First-principles data

| crystal | symmetry | theory | remark | alloy formation enthalpy from the Fm-3m parent compounds PbSe and MgSe [meV/atom] |
|---|---|---|---|---|
| cubic magnesium lead selenide (MgPb3Se4) | Pm-3m, No. 221 | DFT (LDA) | doubtful: the cell and its end members may not have kept one structure | 79.59 |